Calculated properties

formula & space group & system & functional & remark & surface energy [J/m2] & measured \\
\hline
monoclinic Ti3ON(10-1) surface & Pm & - & r2SCAN meta-GGA & - & 1.97 & - \\
orthorhombic GaPSe2S2(010) surface & P222 & - & r2SCAN+rVV10 & may be polar & 0.47 & - \\
monoclinic BiScO4(101) surface & P2/c & - & r2SCAN meta-GGA & - & 1.06 & - \\
orthorhombic CaGa2Te4(131) surface & Cccm & - & r2SCAN meta-GGA & - & 0.28 & - \\
rhombohedral RbMg4P3(0001) surface & R-3m & - & r2SCAN+rVV10 & - & 0.53 & - \\
tetragonal Fe8Ni(101) surface & I4/mmm & - & r2SCAN meta-GGA & - & 2.54 & - \\
orthorhombic-I ZrO2(110) surface & Pbca & - & r2SCAN+rVV10 & - & 1.83 & ZrO2 (monoclinic, P21/c): mean surface energy 1.9 J/m² (surface enthalpy, derived from calorimetric data) \\
Na2ZnIn3 & R-3m & (10-11) surface & r2SCAN meta-GGA & - & 0.36 & - \\